Sc2Rh4GaSn in R-3m
functional: DFT-r2SCAN
lightness (L*): 71
CIE a*: 8
CIE b*: 0.00
chroma C*: 8

SrCaCuGeSi2 in Fmmm
functional: DFT-r2SCAN
lightness (L*): 71
CIE a*: -3
CIE b*: -4
chroma C*: 5

Hf2CoRh in P4/mmm
functional: DFT-r2SCAN
lightness (L*): 72
CIE a*: -1
CIE b*: 4
chroma C*: 4

CoNiPd in I4mm
functional: DFT-r2SCAN
lightness (L*): 88
CIE a*: -2
CIE b*: 9
chroma C*: 9

LaAg3Au in I4mm
functional: DFT-r2SCAN
lightness (L*): 81
CIE a*: 1
CIE b*: 11
chroma C*: 12

ω-niobium metal
functional: DFT-r2SCAN
lightness (L*): 85
CIE a*: 1
CIE b*: 4
chroma C*: 4

MgPd7Si2 in I4/mmm
functional: DFT-r2SCAN
lightness (L*): 82
CIE a*: 0.00
CIE b*: 5
chroma C*: 5

Au3InGaSb in P2_1/m
functional: DFT-r2SCAN
lightness (L*): 90
CIE a*: 0.00
CIE b*: 2
chroma C*: 2

Pd in Im-3m
functional: DFT-r2SCAN
lightness (L*): 87
CIE a*: 2
CIE b*: 6
chroma C*: 7

YTiTaIr2 in I-4m2
functional: DFT-r2SCAN
lightness (L*): 72
CIE a*: 2
CIE b*: 3
chroma C*: 4

Y5HfP6 in C2/m
functional: DFT-r2SCAN
lightness (L*): 68
CIE a*: -1
CIE b*: 1
chroma C*: 1

CaAg4Au8 in I4/mmm
functional: DFT-r2SCAN
lightness (L*): 88
CIE a*: -1
CIE b*: 21
chroma C*: 21